DFT results

Hf3Be4C5 (space group R-3m) by phonons alone in r2SCAN, at 300 K → r2SCAN electron mean free path at 300 K 22.5 nm